{"compound": "4H-polytype SiC, (0001̄) surface with bilayer steps, remaining dangling bonds terminated by H", "system": "reaction CH3* + H* → CH4(g) (recombinative desorption) at two neighbouring atoms of a step's edge (Si-CH3 and Si-H), 2.62 nm² cell", "method": "RPBE//r2SCAN+rVV10", "remark": "r2SCAN+rVV10 missed its lab check on barriers; a spin crossing wasn't calculated; a state with two lone dangling bonds may have a lower, spin-polarized form", "barrier height [eV]": 3.26}